Q: What does r2SCAN meta-GGA give for the Cu adatom on the Al/Cu-terminated (201̄) surface of C2/m CuAl (ideal cut, cell with β = 125°) (remark: not checked against measurements; a lower form of the defect may exist; another, rearranged cut of this plane is lower; this ideal face wouldn't be stable in equilibrium)?
A: The Vineyard attempt frequency along [01̄0] is 8.0 THz and the imaginary frequency of the transition state for diffusion along [01̄0] (absolute value) is 1.2 THz.

Task: estimate the ωB97M-V//ωB97X-D3(BJ) result for the reaction Pt(CO)₃(PH₃)(g) + e⁻ → Pt(CO)₂(PH₃)⁻(g) + CO⁺(g) + e⁻ (remark: not checked against measurements).
Answer: thermochemical threshold Eth(0 K) 14.26 eV

Task: estimate the r²SCAN on r²SCAN+rVV10 geometries result for one He atom in hydrogenated amorphous carbon (a-C:H) with 36% H (modelled as C96H54) (at one cell's bottleneck, centred 1.68 Å from the nearest atom of the undisturbed glass, closest contact He to H 1.77 Å) (remark: not checked against measurements; the glass is a bond-switching model).
Answer: activation energy of permeability (peak of the lowest-barrier path across the glass, gas-phase reference) 0.51 eV and ETS − E_min for diffusion (TS: highest point of the easiest path through the glass, min: lowest-energy site) 0.48 eV

Q: What does r2SCAN meta-GGA give for N on Ge's site next to a vacancy of Ge in diamond-cubic Ge (Fd-3m) (at the measured lattice, charge -3)?
A: The mean Bader charge on 3 Ge atoms at 2.6 Å from the defect centre is 0.49 e, the QTAIM charge of a single Ge atom 2.8 Å away from the defect centre is 0.09 e, the mean Bader charge on 2 Ge atoms at 2.9 Å from the defect centre is 0.07 e, the mean Bader charge on 2 Ge atoms at 3.9 Å from the defect centre is -0.02 e, the mean Bader charge on 4 Ge atoms at 4.1 Å from the defect centre is -0.03 e and the mean Bader charge on 2 Ge atoms at 4.2 Å from the defect centre is -0.04 e.

Q: What does DFT (PBEsol) give for a native Si interstitial in Pt₂Si (I4/mmm) (remark: not checked against measurements)?
A: The E_f,eff (300 °C, stoichiometric composition) is 2.73 eV.

Task: estimate the RPBE ΔSCF on r²SCAN+rVV10 geometries result for a Cl atom (in BCl2; bonded to B, and to 2 Mo of the surface) of the adsorbed product of the step BCl3 → BCl2* + Cl* on bare Mo(110) slab (coverage 0.89 per nm²) (remark: not checked against measurements; the product may have lower forms).
Answer: Cl 2p3/2 XPS chemical shift referenced to Cl bonded to B in the free BCl₃ molecule after addition of the adsorbate-free surface's work function -2.42 eV

Task: estimate the DD-PBE0 on r²SCAN+rVV10 geometries result for rutile TiO2 with 2 Sc for Ti and 1 O vacancy in 16 formula units (lowest arrangement found, stress-free, space group P1) (remark: not checked against measurements; the rutile cell can't hold a distortion that may lower it).
Answer: computed VBM–CBM gap 3.42 eV

Q: What does PBE0-D3(BJ)//ωB97X-D3(BJ) give for the gas-phase reaction between TaBr₅ and CH₃ yielding TaBr₄ and CH₃Br by abstraction (remark: the same calculation in ωB97M-V missed its lab check on transition metals' reaction enthalpies; strong spin-orbit coupling is left out)?
A: The molar reaction enthalpy ΔrH at T = 298 K is -21.4 kJ/mol.

Q: What does r²SCAN+rVV10 give for a C atom (in C2H2; bonded to H and C, and to O of the surface) of reacted C2H2 (inserted into a surface Si-O bond) on a-SiO₂ functionalized with OH at 4.1 groups/nm² (coverage 0.69 per nm²) (remark: one small patch, and a learned potential made the glass; the surface is metastable, as it has a lower form; other products may be lower)?
A: The bonded C–H distance is 1.09 Å, the carbon–carbon bond length is 1.34 Å, the bond length between adsorbate C and surface O is 1.36 Å and the height above the topmost non-hydrogen atom of the adsorbate-free surface is -1.0 Å.

Q: What does r²SCAN on r²SCAN+rVV10 geometries give for the reaction Si-C + HF → Si-F + H-C of one molecule with one Si-C bond in a-SiCN:H with 21 at.% H (modeled as Si₄₆N₃₂C₂₆H₂₈) (at one 1.88 Å bond picked as typical, with the attacked Si bonded to 4 C, and the leaving C to 1 H and 3 Si at angles of 92°, 113° and 137° to the bond) (remark: the same calculation in r2SCAN+rVV10 missed its lab check on reaction energies; the glass is a bond-switching model; this glass's gap and easiest reactions may be those of defects)?
A: The overall reaction energy from the free gas molecule and guest-free glass to the product (negative if downhill) is 0.36 eV.

Q: What does harmonic transition-state theory on optB88-vdW//rev-vdW-DF2 give for the reaction NH* + O* → OH* + N* on Sc/Si-terminated ScSi(010) (axes c < a < b) (remark: the same calculation in rev-vdW-DF2 missed its lab check on barriers; a lower minimum than the products' lies just after the saddle)?
A: The log10 of the backward rate constant in site⁻¹ s⁻¹ at 300 °C and unit coverages is 13.1.

Task: estimate the r²SCAN+rVV10 result for a 4-atom Rh cluster on W(110) (lowest form found, unreacted with the surface) (remark: this method missed its lab check).
Answer: energy gain per atom on clustering of isolated adatoms (positive if clustering is favorable) 0.15 eV, energy cost of splitting off one atom as an isolated adatom 0.31 eV, formation energy per atom with respect to bulk metal -0.68 eV, binding energy per atom relative to free atoms (positive = bound) 6.47 eV and fragmentation energy into adsorbed clusters of 2 and 2 atoms 0.51 eV

Task: estimate the rev-vdW-DF2//r²SCAN+rVV10 result for HfI4 adsorbed on amorphous TiO₂ with 4.1 OH per 100 Å² of surface (1.46 nm² cell) (remark: not checked against measurements; one patch of a glass that a learned potential made).
Answer: molecular adsorption energy (negative if bound) -1.84 eV

Q: What does optB88-vdW//rev-vdW-DF2 give for the reaction Rh(C2H4)2(Cp)* + O* → Rh(cyclo[CCHCHCHCH])(C2H4)2* + OH* on Rh(111) (remark: this method puts whole depositions too far uphill)?
A: The ΔE_rxn (species adsorbed separately) is -1.38 eV.

Task: estimate the harmonic transition-state theory on rev-vdW-DF2 result for the surface reaction HCN(a) → CH(a) + N(a) on Ru(0001) at a pre-existing CH coverage of 9.8 nm⁻² (1.02 nm² cell) (remark: this method missed its lab check on clean surfaces' barriers).
Answer: base-10 logarithm of the forward reaction rate constant in s⁻¹ at 200 °C 4.7, base-10 logarithm of the forward reaction rate constant in s⁻¹ at 300 °C 6.2, base-10 logarithm of the forward reaction rate constant in s⁻¹ at 400 °C 7.2 and log10 of the backward rate constant in site⁻¹ s⁻¹ at 300 °C and unit coverages 0.3

Task: estimate the LAK on r²SCAN geometries result for an O atom (bonded to 1 Ga and 3 Zn; 2.88 Å from the defect) at an O vacancy holding one H (charge +1; as H on metal; the missing O was bonded to 1 In, 1 Ga and 2 Zn; nearest metals Ga at 2.0 Å, Zn at 2.2 Å, Zn at 2.4 Å, In at 3.0 Å and Ga at 3.1 Å) in InGaZnO₄ (amorphous) (remark: such values missed their lab check; a learned potential made the glass).
Answer: ¹⁷O NMR quadrupolar coupling parameter C_Q 1.46 MHz

Task: estimate the HSE06 on r²SCAN geometries result for a Ga atom (bonded to 5 O at 1.84 to 2.31 Å) in amorphous mixed oxide of indium, gallium and zinc in the atomic proportions 2:2:1 (defect-free, quenched sample 3) (remark: such values missed their lab check; a learned potential made the glass).
Answer: C_Q (e²qQ/h) of ⁷¹Ga -24.7 MHz

Q: What does HSE06 hybrid DFT give for vacant O site in amorphous In–Zn oxide (In:Zn = 2:1) (mean over 7 sites with 3 In around the O site, Fermi level at the conduction band minimum, against ½O2) (remark: a learned potential made the glass; not checked against measurements; some of its traps are shallow in r2SCAN, and may ionise in a larger cell)?
A: The E^f (q = 0) is 2.95 eV.

Q: What does r²SCAN+rVV10 give for the removal of one surface atom as SiF2(g) on F-covered Si(100) at 8.5 F atoms/nm², starting from the clean p(2×2) buckled-dimer surface (1.18 nm² cell) (remark: not checked against measurements; a rebuilt layer, which a real surface needn't reach; an upper bound)?
A: The lowest-energy removal cost among the sites examined, any ligands taken off the surface is 3.31 eV.

Q: What does r²SCAN+rVV10 give for HfO₂, tetragonal, S.G. P42/nmc, cation sites 6.25% Sc and 6.25% Nb (stress-free, one quasi-random Hf28Sc2Nb2O64 cell) (remark: the tetragonal cell is distorted, and is tetragonal only on average)?
A: The effective coordination number of Sc is 6.2, the average bond distance of Sc to its bonded neighbors is 2.147 Å, the effective coordination number of Hf is 6.6, the average bond distance of Hf to its bonded neighbors is 2.131 Å, the effective coordination number of Nb is 4.6 and the average bond distance of Nb to its bonded neighbors is 1.938 Å.

Q: What does r²SCAN+rVV10 give for monolayer Ga₂S₃ in the α-In₂Se₃ structure (at -1% biaxial strain, uniform polarization reversal at fixed lattice) (remark: not checked against measurements)?
A: The switching barrier is 110.14 meV per 5-atom cell.

Task: estimate the r²SCAN+rVV10//rev-vdW-DF2 result for the reaction CH3CH2O* → CH3CHO* + H* on Cu(111) (remark: the same calculation in rev-vdW-DF2 missed its lab check).
Answer: barrier height from the adsorbed reactant to the transition state 1.22 eV

Task: estimate the RPBE on r²SCAN geometries result for Ag diffusion via vacancies in WC (P6̄m2) (on W's site, paired with a vacancy of W) (remark: the same calculation in r2SCAN missed its lab check).
Answer: Q at fixed vacancy concentration 2.88 eV

Q: What does r²SCAN-D4//ωB97X-D3(BJ) give for the gas-phase dissociative electron attachment e⁻ + Ti(iPr)(OMe)3 → Ti(OMe)3 + iPr⁻ (remark: not checked against measurements)?
A: The thermochemical threshold Eth(0 K) is 2.52 eV.